Calculated properties

We ran RPBE ΔSCF on r2SCAN+rVV10 geometries on a surface Pt atom (bonded to 9 Pt, and to Cl of the adsorbate; 0.1 Å above the adsorbate-free surface's top heavy atom) beside intact adsorbed SiMe3Cl on adsorbate-free Pt (111) facet (adsorption density 0.94 nm⁻²) (remark: its lab check passed, but had no case like this; at best metastable, as a reacted form is lower) and found that its EB(Pt 4f7/2) (EF = 0, calibrated to one experimental line) is 70.84 eV and its Pt 4f7/2 core-level shift with respect to the substrate line is -0.22 eV.